{"compound": "rearranged amorphous SiO2 with OH", "system": "recoil ejection of Si from the surface, kick along the outward normal to the Si atom and not to its ligands, which has 4 Si-O bonds to the surface or its ligands and lies 2.57 Å below the highest atom, 1.45 nm² cell at 0 K, one trajectory after a recoil of 29.8 eV, the departing fragment being the kicked atoms with any ligands that hung on them, less any that have broken away", "method": "r2SCAN molecular dynamics", "remark": "a learned potential made the glass", "kinetic energy of the leaving fragment in the normal direction, t = 5.92 fs [eV]": 15.80, "kinetic energy of the leaving fragment in the normal direction, t = 12.6 fs [eV]": 13.61, "kinetic energy of the leaving fragment in the normal direction, t = 19.4 fs [eV]": 10.97, "kinetic energy of the leaving fragment in the normal direction, t = 27.54 fs [eV]": 8.73, "kinetic energy of the leaving fragment in the normal direction, t = 35.98 fs [eV]": 7.17, "kinetic energy of the leaving fragment in the normal direction, t = 45.77 fs [eV]": 6.06}